Compound; Functional; Shortest distance across [Å]; Interface dipole [eV]
R-3m SrCN₂(01-12) covered by R-3m Y₂C(0001); r2SCAN+rVV10; 2.30; 2.41
Pnma MgB₄(100) covered by Fm-3m Au(111); r2SCAN+rVV10; 2.31; 1.19